Calculated properties

orthorhombic Cd2 Mg1 Se3 [#36] | PET-OMAD-S (machine-learned potential) | enthalpy of formation -0.78 eV/atom
cubic Na1 P1 Sr1 [#216] | PET-OMAD-S (machine-learned potential) | enthalpy of formation -0.79 eV/atom